First-principles data

With HSE06 hybrid DFT, we obtain for O-site N with added H close to the a-HfO2/a-InGaZn4O7 interface (depth in a-InGaZn4O7 = 0.5 Å, relative to interface 1) (remark: one site in one model; a metastable level; the glass itself may hold the carrier; the passivant doesn't stay bonded at the defect; its depth differs with its charge; this method missed its lab check) a trap energy E_T − E_V for the +2/+1 transition, with respect to the a-InGaZn4O7 valence band of 2.05 eV.
With HISS, we obtain for H interstitial near the amorphous Al2O3/amorphous InGaZn4O7 interface (host a-Al2O3, depth from interface 2: 1.5 Å, bonded neighbors: 1 O at q = +1, 2 Al at q = -1) (remark: one site in one model; one charge is only metastable; its depth differs with its charge; the same calculation in HSE06 missed its lab check) a trap energy E_T − E_V for the +1/0 transition, with respect to the a-InGaZn4O7 valence band of 5.98 eV and a trap energy E_T − E_V for the +1/-1 transition, with respect to the a-InGaZn4O7 valence band of 3.98 eV.